Calculated properties

SiF4 adsorbed on Ir(211)
functional: detailed balance with unit sticking on optB88-vdW//rev-vdW-DF2
remark: the same calculation in rev-vdW-DF2 missed its lab check on binding energies
log10 of the desorption rate constant in s⁻¹ (200 °C): 11.8
log10 of the desorption rate constant in s⁻¹ (300 °C): 12.2
log10 of the desorption rate constant in s⁻¹ (400 °C): 12.4

ZnGaInO4 in P2/m, complex formed by a Hf-for-In substitution and a vacant In site, Ga and Zn ordered in rows, charge -1, spin 1/2, on the In site with 6 O at a mean 2.19 Å and the In site with 6 O at a mean 2.19 Å, about C1 symmetry, nucleus: In with 6 O at 2.10 to 2.26 Å, 2.23 Å from the atom with the most spin
functional: r²SCAN on HSE06 geometries
remark: the isotropic part lacks core polarization
isotropic ¹¹⁵In hyperfine coupling a: -80.6 MHz
axial ¹¹⁵In hyperfine coupling b (A∥ = a + 2b): -2.42 MHz

alpha-Al2O3 in R-3c, interstitial Co, in the lowest form on its migration path
functional: hybrid DFT (HSE06)
remark: the supercell may bias an open shell's anisotropy; not checked against measurements
lowest principal value of the elastic dipole (positive if it expands the crystal) (charge +1, Fermi level at the valence band top): 10.8 eV
middle principal value of the elastic dipole (positive if it expands the crystal) (charge +1, Fermi level at the valence band top): 10.8 eV
highest principal value of the elastic dipole (positive if it expands the crystal) (charge +1, Fermi level at the valence band top): 26.4 eV

freestanding (001)-oriented brookite (Pbca) TiO2 film 6 cation layers thick, indices defined for lattice constants 9.2, 5.4, 5.1 Å, nothing adsorbed
functional: r²SCAN+rVV10
remark: not checked against measurements
mean bond length of O bound to 2 cations (at the surface): 1.83 Å
mean Bader charge of O bound to 2 cations (at the surface): -1.12 e

He + Ge system (two neutral atoms in free space), lowest electronic state identified
functional: scalar-relativistic r²SCAN
energy of the next electron configuration found above the lowest (0.07 Å apart): 0.67 eV
energy of the next electron configuration found above the lowest (0.1 Å apart): 0.64 eV
energy of the next electron configuration found above the lowest (0.125 Å apart): 0.77 eV
energy of the next electron configuration found above the lowest (0.15 Å apart): 0.97 eV
energy of the next electron configuration found above the lowest (2.2 Å apart): 0.67 eV
energy of the next electron configuration found above the lowest (2.4 Å apart): 0.42 eV

atomic chlorine (one atom) on free-standing pristine ML 1H-WS2, in the landing configuration
functional: RPBE-D3(0) on r²SCAN+rVV10 geometries
net spin moment: 1 μB

Rh7Mg4As6 in Im-3m, structure optimized with r2SCAN
functional: LAK
mean Fermi velocity: 3.60 ×10⁵ m/s

monoclinic HfO2 in P21/c, interstitial B, net spin 0 μB at charge +3 and 1 μB at charge +2, in a metastable form at charge +2
functional: DFT (r2SCAN)
remark: one charge is never the lowest (negative U); the host also self-traps holes; such barriers missed their lab check, and real ones can be far lower
classical capture barrier from the configuration-coordinate curves (hole capture at charge +2): 2.04 eV

bare ruthenium(0001), tetrakis(dimethylamido)titanium adsorbed on a full inhibitor layer of acetylacetone (enol) (bound by Hacac → C5H7O2* + ½ H2; 2.5 per nm²), in-plane cell area 1.57 nm²
functional: r²SCAN+rVV10
shortest distance from the molecule's H to an inhibitor's O: 2.41 Å
height of the precursor's Ti above the undisturbed layer's top heavy atom: 0.4 Å
net Bader charge of the adsorbed molecule: 0.01 e

zinc-blende GaP in F-43m, Si on Ga's site next to a vacancy of P, in its lowest form at each charge
functional: hybrid DFT (HSE06)
remark: the pair may not be bound; not checked against measurements
lowest principal value of the elastic dipole (positive if it expands the crystal) (charge +2, Fermi level at the valence band top): 0.9 eV
middle principal value of the elastic dipole (positive if it expands the crystal) (charge +2, Fermi level at the valence band top): 0.9 eV
highest principal value of the elastic dipole (positive if it expands the crystal) (charge +2, Fermi level at the valence band top): 1.8 eV

the aqueous oxidation of the Si-Si bond of SiH2(OH)-SiH2PH2 (a cluster model of phosphorus-doped silicon) by H2O2, 3 further explicit waters, etchant at 1 mol/L, multistep oxidation
functional: r²SCAN-D4/SMD//B3LYP-D4
remark: this method missed its lab check; in ωB97M-V/SMD it lies below a neighboring minimum, so is no barrier from that side
Gibbs energy of the first transition state relative to the separated reactants (Si-O forms and H transfer, 25 °C): 58.9 kJ/mol

amorphous oxide with a metal composition of In:Ga:Zn = 2:2:1, O atom (bonded to 2 In and 1 Ga; 3.64 Å from the defect) at interstitial H (charge +1; as a hydroxyl; nearest metals Zn at 2.4 Å, In at 2.6 Å, In at 2.7 Å, Zn at 2.8 Å and Ga at 2.9 Å)
functional: DFT (r2SCAN)
remark: not checked against measurements; a learned potential made the glass; without the cell's charged background, about 0.2 eV higher per unit of positive charge; with the core hole its sign may differ
initial-state O 1s binding-energy shift (relative to its element's mean in the defect-free film): -0.35 eV
initial-state O 1s binding-energy shift (relative to the same atom without the defect): 0.18 eV

Al(C2H5)F2(ads) → AlF2(ads) + C2H5(ads) on RuAl(100) with Al termination
functional: harmonic transition-state theory on optB88-vdW//rev-vdW-DF2
remark: the same calculation in rev-vdW-DF2 missed its lab check on barriers
log10 of the forward rate constant in s⁻¹ (200 °C): -0.8
log10 of the forward rate constant in s⁻¹ (300 °C): 1.7
log10 of the forward rate constant in s⁻¹ (400 °C): 3.4
log10 of the backward rate constant in s⁻¹ (300 °C, per site at unit coverages): 7.0
log10 of the reaction probability per collision from the gas (300 °C): 0.0

β-Si3N4, complex formed by a P-for-Si substitution and a vacant N site, charge 0, on the N site with 3 Si at 1.73 to 1.74 Å, atom: N with 1 P at 1.72 Å and 2 Si at 1.74 to 1.76 Å, 1.7 Å from the defect
functional: r²SCAN ΔSCF
remark: such values missed their lab check
core-level N 1s binding-energy shift (relative to the same site in the perfect crystal): 0.34 eV
core-level N 1s binding-energy shift (relative to the mean over N's sites in the perfect crystal): 0.44 eV
initial-state part of the N 1s shift (relative to the same site in the perfect crystal): 0.57 eV
final-state (screening) part of the N 1s shift (relative to the same site in the perfect crystal): -0.23 eV

dissociative ionization of gas-phase WO2I by electron impact to give WOI⁺ + O + 2e⁻
functional: r²SCAN-D4//ωB97X-D3(BJ)
remark: not checked against measurements
thermochemical threshold energy at 0 K: 15.45 eV

Cu_W defect in a free-standing 2H-WS2 monolayer
functional: dielectric-dependent range-separated hybrid r²SCAN
most stable charge with Fermi level in mid gap: 0.00 e
highest stable charge: 1 e
lowest stable charge: -2 e

MgO in Fm-3m, magnesium–oxygen divacancy, charge -1, spin 1/2, about C4v symmetry, nucleus: O with 6 Mg at 2.09 to 2.14 Å, 2.09 Å from the atom with the most spin, mean of 4 alike
functional: hybrid DFT (HSE06)
net p spin on the atom (in its PAW sphere): 0.016 electrons

adsorbed BCl3 on amorphous SiO2 at an OH coverage of 4.1 groups per nm², non-dissociative adsorption, θ = 0.69 nm⁻²
functional: rev-vdW-DF2//r²SCAN+rVV10
remark: the same calculation in r2SCAN+rVV10 missed its lab check; one small patch, and a learned potential made the glass; the surface is metastable, as it has a lower form
adsorption energy (negative if bound): -0.71 eV

bare Mo(110), surface Mo atom (bonded to 2 H and 10 Mo; level with the adsorbate-free surface's top heavy atom) beside the adsorbed product of the step H2 → H* + H* (H2 dissociates at a bond to H), coverage 0.89 per nm²
functional: PBEsol ΔSCF on r²SCAN+rVV10 geometries
remark: the product may have lower forms
core-level Mo 3d5/2 binding energy (from the Fermi level, calibrated to one measured line): 227.77 eV
core-level Mo 3d5/2 binding-energy shift (relative to the substrate's own line): -0.12 eV

L21 SnNi2Mg
functional: DFT (r2SCAN)
remark: not checked against measurements
product ρλ of resistivity and mean free path (constant mean free path): 8.21 ×10⁻¹⁶ Ω m²

hydroxylated (010) face of beta-Ga2O3, bearing 5.8 terminal and 5.8 bridging OH per square nanometer, onto which 5.8 HCl per square nanometer have been adsorbed, 1.37 nm² slab cell
functional: r²SCAN+rVV10
remark: a rebuilt layer, which a real surface needn't reach; from a provisional projection
mean ICOHP of the intact back bonds to O before the modification (surface Ga bonded to 1 Cl of the added atoms): -4.82 eV
mean ICOHP of the intact back bonds to O after the modification (surface Ga bonded to 1 Cl of the added atoms): -4.55 eV

a-InGaO (In:Ga = 3:1), O atom (bonded to 3 In; to 4 In without the defect; 2.87 Å from the defect) at interstitial H (charge -1; as a hydroxyl; nearest metals In at 2.6 Å, In at 2.7 Å, In at 2.8 Å, In at 2.9 Å and In at 3.1 Å)
functional: DFT (r2SCAN)
remark: not checked against measurements; a learned potential made the glass; it may ionize in a larger cell; metals trap two of the electrons, and in HSE06 such forms are almost never as stable as charge +1; without the cell's charged background, about 0.2 eV higher per unit of positive charge; with the core hole its sign may differ
initial-state O 1s binding-energy shift (relative to its element's mean in the defect-free film): -0.61 eV
initial-state O 1s binding-energy shift (relative to the same atom without the defect): -0.72 eV

adsorbed CH4 on Si-terminated CoSi2(111)
functional: rev-vdW-DF2
zero-point energy change on adsorption: 0.02 eV
net Bader charge on the adsorbate: -0.02 e
work function change on adsorption (one adsorbate per 1.12 nm²): -0.03 eV
highest harmonic wavenumber of the adsorbate: 3057 cm-1

clean platinum (111) versus OH-terminated amorphous SiO2 (4.1 OH/nm²), initial uptake of HfCl4 after the inhibitor butanethiol (100 Pa; a layer with a one-molecule gap in each cell wherever it stays), partial pressure of the precursor: 10 Pa
functional: transition-state theory on rev-vdW-DF2//r²SCAN+rVV10 (no better than guessing on published processes)
remark: this method missed its lab check on sticking probabilities; first steps on ideal surfaces, not a film's selectivity; one patch of a glass that a learned potential made; the limits are for a further step that takes 1 s or no time; the slab has a lower form; this approach missed its lab check on selectivity; uptake on Pt(111) is rough
lower limit of log10 of the uptake rate on Pt(111) over that on SiO2 (150 °C): -10.3
lower limit of log10 of the uptake rate on Pt(111) over that on SiO2 (250 °C): -11.0
lower limit of log10 of the uptake rate on Pt(111) over that on SiO2 (350 °C): -11.2
upper limit of log10 of the uptake rate on Pt(111) over that on SiO2 (150 °C): -0.5
upper limit of log10 of the uptake rate on Pt(111) over that on SiO2 (250 °C): -0.5
upper limit of log10 of the uptake rate on Pt(111) over that on SiO2 (350 °C): -0.1

aqueous cleavage of the Ti-N bond of Ti(OH)3-NHTi(OH)3 (a cluster model of the oxidised surface of a nitride of Ti) by HF2⁻ with NH4⁺, 3 more waters included explicitly, 1 mol dm⁻³ etchant with its components already associated, metal first takes up the new ligand
functional: r²SCAN-D4/SMD//B3LYP-D4
remark: this method missed its lab check; the metal has fewer neighbors than in many solids, so may react far more easily than its film; the metal may hold too few waters; ωB97M-V's barriers on metals are below measured ones; forms with a further bridge, which can be much lower, were left out
Gibbs energy barrier at 25 °C (largest rise from the reactants or any minimum reached first): 23.3 kJ/mol
log10 of the Eyring rate per bond in s⁻¹ (25 °C, 1 mol/L of preassociated etchant): 8.7

wurtzite AlN with Mg on 16.7% of the cation sites and Ti on 16.7% of the cation sites, stress-free, one quasi-random Al32Mg8Ti8N48 cell
functional: r²SCAN+rVV10
effective coordination number of N: 3.8
mean bond length of N: 1.915 Å

the Zr vacancy on Al/Zr-terminated L12 Zr3Al(100), top atoms shifted to the lowest form found in the cut's own cell
functional: DFT (r2SCAN)
remark: this method missed its lab check on pure metals' adatoms; uses lower magnetic states in which it wasn't relaxed
migration barrier: 2.05 eV
activation energy of diffusion, formation plus migration (stoichiometric crystal at 300 °C): 3.52 eV

F_S in free-standing monolayer 1T-ZrS2
functional: rev-vdW-DF2
remark: depends on the cell's size; not checked against measurements
formation energy when neutral (from F2 gas and α-S): -2.36 eV

NbOI2-type phase of monolayer NbOI2, in a form with no polar shift, on its own relaxed lattice
functional: r²SCAN+rVV10
remark: not checked against measurements
energy relative to the polar form: 8.88 meV per 8-atom cell

Ir grown pseudomorphically on Ag(110)
functional: rev-vdW-DF2
remark: the same calculation in r2SCAN+rVV10 missed its lab check on wetting; two layers have merged into one denser, buckled layer
energy per atom to add monolayer 3 from the unstrained bulk metal: 0.68 eV

AbA-CaC stacking configuration of an R-type WS2-on-MoS2 bilayer, registry given bottom first, anions in caps, strained to a shared lattice constant a, symmetric dual-gate FET doping, electronic T = 300 K, frozen ions
functional: DFT (LDA)
remark: not checked against measurements
share of the carriers on layer 1 from the bottom with 0.3×10¹³ electrons per cm²: 0.65
share of the carriers on layer 2 from the bottom with 0.3×10¹³ electrons per cm²: 0.35
share of the carriers on layer 1 from the bottom with 1×10¹³ electrons per cm²: 0.63
share of the carriers on layer 2 from the bottom with 1×10¹³ electrons per cm²: 0.37
share of the carriers on layer 1 from the bottom with 3×10¹³ electrons per cm²: 0.61
share of the carriers on layer 2 from the bottom with 3×10¹³ electrons per cm²: 0.39

Pca21-phase Hf0.5Zr0.5O2 doped with 12.5% La and 6.25% Si (cation-site basis) and containing 3.12% compensating O vacancies (O-site basis), fully relaxed, one Hf13Zr13La4Si2O62 special quasirandom structure (SQS), single-domain, x_1 along the long axis and x_3 along P, with P referenced to fluorite
functional: DFT (PBEsol)
remark: not checked against measurements; functionals disagree widely
piezoelectric constant e33: 0.21 C/m²